First-principles data

atomic H adsorbed on Si-terminated C54-TiSi2(111) precovered with 15.4 F per nm², periodic surface cell of 1.36 square nanometres by rev-vdW-DF2 (remark: the surface itself rearranges; the layer rearranges into a lower form than its reference; an adsorbed state may be short-lived; the layer has a lower arrangement that the search missed; may include a further rebuilding of the surface) → net Bader charge of the adsorbate -0.59 e, work function shift upon adsorption -0.52 eV, largest harmonic frequency of the adsorbed species 2302 cm^-1